First-principles data

According to r2SCAN+rVV10, PdHgP2O7 (No. 15) has a shear elastic modulus of 25 GPa and a tensile modulus of 63 GPa.